First-principles data

crystal & symmetry & system & theory & remark & result \\
\hline
ScIrCoB2 & I-4m2, #119 & Ir_Co (q = 0) center, vs. pure elements, 25 atoms/cell & MS-B86bl & doubtful: it includes the strain energy of another functional's geometry & defect formation enthalpy ΔHf -0.01 eV \\
(100) Ti2NiAl surface & I4/mmm, #139 & 10.3 Å thick film & HSEsol & - & work function 4.14 eV \\
Cu3AuAg2Zn8 & Pm, #6 & - & DFT (PBEsol) & doubtful: the cells may differ in a second way, such as a distortion that only some of them made, so their differences needn't come from the stated change & mixing energy relative to Au2AgZn4 and Cu2AgZn4 in the R-3m structure 13.05 meV/atom \\
Fe5Si2Ge & I4/mmm, #139 & - & MACE-MPA-0 (machine-learned potential) & - & formation enthalpy -0.24 eV/atom \\
Co6HfZr2Si6 & I4/mmm, #139 & Bi_Si center (site 1 of 3), Bi doping level: 16.7% & r2SCAN+rVV10 & - & electronic DOS in a window of about ±0.4 eV centered on the Fermi energy 0.588 states/eV per atom \\
(010) Pb5HgTe6 surface & C2/m, #12 & 13.5 Å thick film & DFT (PBEsol) & - & E_vac − E_CBM 3.87 eV \\
CoPtF6 & R-3, #148 & Ni_Co center, 1 in every 4 substituted & DFT (r2SCAN) & - & total spin moment ms of the cell 11 μB; maximum atom-resolved spin moment 2.688 μB \\
(010) Zr2Ti3Ge4 surface & P21/c, #14 & 6.9 Å thick film & r2SCAN+D3(BJ)-ATM & - & work function 3.28 eV \\